| Formula | Space group | System | Functional | Remark | Isotropic ¹³⁹La hyperfine coupling a [MHz] | Axial ¹³⁹La hyperfine coupling b (A∥ = a + 2b) [MHz] |
|---|---|---|---|---|---|---|
| hexagonal lanthana | P-3m1 | aluminum substituting for lanthanum neighboring yttrium substituting for lanthanum (Al_La–Y_La), charge -1, spin 1/2, about Cs symmetry, nucleus: La with 7 O at 2.41 to 2.94 Å, 3.64 Å from the atom with the most spin, mean of 2 alike | PBEsol on HSE06 geometries | the isotropic part lacks core polarization | 20.7 | 8.06 |